Calculated properties

BaAu2 (#191) was studied in DFT-r2SCAN, where its density equals 10.36 g/cm³, its energy above competing phases equals -64 meV/atom, its cohesive energy equals 3.76 eV/atom and its states at Fermi level equals 0.29 per eV per atom.

Within r2SCAN+rVV10, Ba8CdSnSb6O24 (#119) is found to have a net magnetic moment of 0.00 μB/atom.

Within strained cells' stresses (r2SCAN+rVV10), Ge2As3P (#25) (temperature: 900, bands: hse06, carriers: holes, doping: 19) is found to have a longitudinal modulus, as AMSET was given it of 69 GPa.

ZrOsTe (F-43m) was studied in DFT-HSE06, where its calculated band gap equals 0.87 eV.

Within DFT-r2SCAN, Mn4CuGa2 (#139) is found to have a density of 7.11 g/cm³, an energy above competing phases of 62 meV/atom, a cohesive energy of 3.34 eV/atom and a states at Fermi level of 0.36 per eV per atom.

Within DFT-r2SCAN, MgSnP2(100) (#115) is found to have a surface energy of 0.83 J/m2.

FeCo4Ni3 (#166) was studied in DFT-r2SCAN, where its density equals 9.02 g/cm³, its energy above competing phases equals 48 meV/atom, its cohesive energy equals 4.69 eV/atom and its states at Fermi level equals 0.89 per eV per atom.

Ag4Ni3O8 (C2/m) was studied in r2SCAN+U, where its net magnetic moment equals 0.00 μB/atom.

The (021) surface of K2Cu3Se3 (Cmc21) was studied in r2SCAN+rVV10, where its surface energy equals 0.34 J/m2.

BaZn2Ga2 (#139) (spin polarization neglected) was studied in DFT-r2SCAN, where its formation energy equals -0.39 eV/atom.

CuB2P5 (#121) was studied in DFT-r2SCAN, where its volume equals 14.2 Å³/atom.

LiMn3Ge2Te6 (R-3m) was studied in DFT-r2SCAN, where its formation energy equals -0.42 eV/atom.

Fe7CoAl2Si6 (#166) was studied in DFT-r2SCAN, where its formation energy equals -0.32 eV/atom.

Within r2SCAN+rVV10, Rb3Ag2GaS4 (P21/c) is found to have a net magnetic moment of 0.00 μB/atom.

The (001) surface of Cs2TlSc(BO3)2 (P21) was studied in DFT-r2SCAN, where its surface energy equals 0.10 J/m2.

Within DFT-r2SCAN, KBeSb(0001) (#194) is found to have a surface energy of 0.49 J/m2.

Cs2PbSbF (R3m) was studied in DFT-HSE06, where its calculated band gap equals 0.93 eV.

Cu3Mg2SbO6 (#167) was studied in DFT-r2SCAN, where its lattice thermal conductivity along a at 300 K by the Boltzmann equation in r2SCAN equals 13.46 W/(m K), its lattice thermal conductivity along b at 300 K by the Boltzmann equation in r2SCAN equals 13.46 W/(m K), its lattice thermal conductivity along c at 300 K by the Boltzmann equation in r2SCAN equals 15.89 W/(m K), its free path beyond which half of the heat is carried at 300 K by the Boltzmann equation in r2SCAN equals 63.9 nm, its mean lattice thermal conductivity with one isotope of each element at 300 K by the Boltzmann equation in r2SCAN equals 14.57 W/(m K) and its share of the heat-carrying phonons' scattering that is by four-phonon collisions at 300 K by the Boltzmann equation in r2SCAN equals 17.2 %.

Within DFT-r2SCAN, CoAlO3 (#161) (temperature: 300, grain: 20) is found to have a lattice thermal conductivity in its best direction at 300 K by the Boltzmann equation in r2SCAN of 68.44 W/(m K), a mean lattice thermal conductivity with one isotope of each element at 300 K by the Boltzmann equation in r2SCAN of 60.41 W/(m K), a share of the heat-carrying phonons' scattering that is by four-phonon collisions at 300 K by the Boltzmann equation in r2SCAN of 1.7 %, a free path beyond which half of the heat is carried at 300 K by the Boltzmann equation in r2SCAN of 115.3 nm, a lattice thermal conductivity along a at 300 K by the Boltzmann equation in r2SCAN of 56.29 W/(m K) and a lattice thermal conductivity along b at 300 K by the Boltzmann equation in r2SCAN of 56.29 W/(m K).

Ti3Ru3SiP2(10-11) (#189) was studied in r2SCAN+rVV10, where its surface energy equals 2.62 J/m2.

Within DFT-HSE06, BaTlBi (#156) is found to have a calculated least direct gap of 1.04 eV.

Tm2W3O12 (#32) was studied in PBEsol, on the structure from r2SCANh, where its electronic permittivity in PBEsol equals 3.32.

Within DFT-r2SCAN, LaWB4(130) (#65) is found to have a surface energy of 2.11 J/m2.

Within optB86b-vdW, NaSi2 (#164) is found to have a net magnetic moment of 0.00 μB/atom.